| Crystal | Space group | Theory | Remark | TiAuIn₂–TiAuGa₂ mixing energy (P4/mmm endmembers as reference) [meV/atom] |
|---|---|---|---|---|
| Ti2Au2In3Ga | Fmmm | DFT (LDA) | doubtful: it includes the strain energy of another functional's geometry | 24.05 |